Calculated properties

Compound; Space group; Case; Functional; mid-gap defect formation energy in the most favourable chemical-potential limit [eV]
YCu2ScTeSe3; Pm; interstitial H; the study of a defect (r2SCAN, against HSE06's band edges); 1.71